DFT results

When TaPtSe2Te2 (Pm) is calculated with GGA-PBE, the calculated band gap is 0.00 eV.
We ran TPSS on titanium platinum silicide (TiPtSi4) (F222) (under 20 GPa pressure) and found that its density of states within about 0.2 eV of the Fermi level is 0.543 states/eV per atom.